First-principles data

Within BLYP, the (010) surface of Si2C (space group C2221) (3.7 Å film) (remark: doubtful: it includes the strain energy of another functional's geometry) is found to have a surface energy of 0.52 J/m2.